Simulation summary

compound & symmetry & case & functional & remark & result \\
\hline
polar orthorhombic Hf₀.₅Zr₀.₅O₂ (space group 29) with cation-site Y at 6.25% and compensating O vacancies on 1.56% of the O sublattice & - & (111)-oriented film at -2% biaxial strain, single Hf₁₅Zr₁₅Y₂O₆₃ special quasirandom structure & r2SCAN+rVV10 & - & Born effective charge Z* of Y (average) 3.99 e; Born effective charge Z* of Hf (average) 5.21 e; Born effective charge Z* of Zr (average) 5.30 e; Born effective charge Z* of O (average) -2.63 e \\
reaction of SiHCl₃ with HCOOH to form SiCl₃OCHO and H₂ in the gas phase & - & - & transition-state theory with Eckart tunneling on ωB97M-V//ωB97X-D3(BJ) & this method missed its lab check on rates & high-pressure-limit log₁₀(reaction efficiency per collision) at 100 °C -18.9; high-pressure-limit log₁₀(reaction efficiency per collision) at 200 °C -16.0; high-pressure-limit log₁₀(reaction efficiency per collision) at 300 °C -14.1; high-pressure-limit log₁₀(reaction efficiency per collision) at 400 °C -12.8 \\
α-cristobalite SiO₂(101) slab with single (Q3) silanols at a coverage of 4.9 nm⁻² & - & Si atom (in C2H6O2Si; bonded to 2 O, and to O of the surface) of the adsorbed product of the step O-Si(nPr)(OMe)2* + H → O-Si(OMe)2* + C3H8 (earlier: Si(nPr)(OMe)3 binds at O-H and loses OMe as MeOH), surface coverage 0.61 nm⁻² & HSE06 ΔSCF on r2SCAN+rVV10 geometries & not checked against measurements; the product may have lower forms & core-level Si 2p3/2 binding-energy shift (relative to Si bonded to 3 O and C in gaseous Si(nPr)(OMe)3) 1.27 eV \\
amorphous indium gallium zinc oxide with an atomic ratio of In:Ga:Zn = 2:1:1 & - & Ga atom (neighbours O at 1.78, 1.79 and 1.82 Å; H at 1.71 Å; nearest metal In at 3.14 Å; 1.71 Å from the defect) at an O vacancy holding one H (charge +1; as H on metal; the missing O was bonded to 3 In and 1 Ga; nearest metals In at 2.0 Å, Ga at 2.0 Å, In at 2.7 Å, In at 3.3 Å and Ga at 3.6 Å) & LAK on r2SCAN geometries & such values missed their lab check; a learned potential made the glass & C_Q (e²qQ/h) of ⁷¹Ga 21.6 MHz; quadrupole asymmetry parameter η 0.29 \\
tetragonal (P42/nmc) ZrO2 with Ca on 3.12% of the cation sites and compensating vacancies on 1.56% of the O sites & - & clamped to the polar phase's (111) plane at 0% biaxial strain, in its own lowest orientation, one quasi-random Zr31CaO63 cell & r2SCAN+rVV10 & - & effective coordination number of calcium 6.7; average bond length lav of Ca 2.322 Å; effective coordination number of zirconium 6.6; average bond length lav of Zr 2.154 Å; effective coordination number of oxygen 3.3; average bond length lav of O 2.158 Å \\
the gas-phase reaction Zn(CH2SiMe3)Cl → ZnCl + CH2SiMe3 & - & - & CCSD(T)//PBE0-D3(BJ) & the same calculation in ωB97M-V missed its lab check & BDE_298 334.8 kJ mol⁻¹ \\
polar orthorhombic (Pca21) ZrO₂ & - & (001)-oriented film, -1% biaxial strain & r2SCAN+rVV10 & - & Born effective charge Z* of Zr (average) 5.38 e; Born effective charge Z* of O (average) -2.69 e \\
amorphous InGaZnO4 of low density (4.75 g/cm³) & - & O atom (bonded to 1 In and 2 Ga at 1.86 to 2.23 Å), defect-free, quenched sample 5 & r2SCAN with semicore states & such values missed their lab check; a learned potential made the glass & ¹⁷O C_Q 4.81 MHz \\
amorphous indium gallium zinc oxide with an atomic ratio of In:Ga:Zn = 1:2:1 & - & O atom (bonded to 1 In, 1 Ga and 1 Zn; 2.89 Å from the defect) at an O vacancy holding one H (charge -1; as H on metal; the missing O was bonded to 1 In, 2 Ga and 1 Zn; nearest metals Ga at 1.6 Å, In at 1.8 Å, Ga at 2.1 Å, Zn at 2.6 Å and Zn at 3.6 Å) & r2SCAN & such values missed their lab check; a learned potential made the glass; metals trap two of the electrons, and in HSE06 such forms are almost never as stable as charge +1 & ¹⁷O C_Q 4.82 MHz; quadrupole asymmetry parameter η 0.25 \\
bixbyite In2O3 & Ia-3 & F on O's site next to Ga on In's site, charge +1, on the In site with 6 O at 2.13 to 2.23 Å, atom: O with 1 Ga at 2.00 Å and 3 In at 2.22 to 2.30 Å, 2.0 Å from the defect & HSE06 ΔSCF on r2SCAN geometries & such values missed their lab check & O 1s binding energy shift with respect to the pristine bulk 0.57 eV \\
aqueous [FeF3(H2O)2]⁻ & - & trigonal bipyramidal, quintet & B3LYP-D4/C-PCM with no outer waters & - & harmonic frequency of the highest-energy normal mode 3838 cm^-1 \\
isolated system of one neutral sodium atom and one neutral lutetium atom & - & different orbitals for different spins, lowest state found & scalar-relativistic CCSD(T) & unlike r2SCAN's & net number of unpaired electrons at 2.8 Å 0.00; net number of unpaired electrons at 3 Å 0.00 \\
interstitial H at the Σ5 (210)[001] symmetric tilt grain boundary in L12 Al3Sc & - & most stable site, one solute atom per 1.12 nm² & r2SCAN & - & smallest H-Al spacing around the H solute 1.79 Å; smallest H-Sc spacing around the H solute 2.04 Å; atomic volume of the H solute (Voronoi) 12.0 Å^3 \\
amorphous TiO₂ with 4.1 OH/nm² & - & reaction HfCp2Cl2 → Hf(C5H5)2Cl* + Cl* (HfCp2Cl2 = dichlorobis(cyclopentadienyl)hafnium), 1.46 nm² of surface per supercell & HSE06-D3(BJ)//r2SCAN+rVV10 & r2SCAN+rVV10 missed its lab check on barriers; one patch of a glass that a learned potential made & activation barrier from the adsorbed state 0.09 eV; apparent barrier (transition state vs. separated reactants) -1.57 eV \\
the gas-phase reaction tmeda → CH3N(CH3)CHCH2 + HN(CH3)2 & - & tmeda: tetramethylethylenediamine & optB88-vdW//PBE0-D3(BJ) & the same calculation in ωB97M-V missed its lab check on main-group barriers & one-step enthalpy of activation, 298 K 241.8 kJ mol⁻¹ \\
bare RuAl (110) substrate & - & W atom (bonded to O and 4 Cl, and to 2 Ru of the surface) of intact adsorbed WOCl4, surface coverage 1.00 nm⁻² & PBEsol ΔSCF on r2SCAN+rVV10 geometries & not checked against measurements; at best metastable, as a reacted form is lower; less sure for a transition metal in a compound & shift in tungsten 4f7/2 binding energy, after addition of the substrate's work function before adsorption, from that of tungsten bonded to O and 4 Cl in WOCl₄ vapour -4.84 eV \\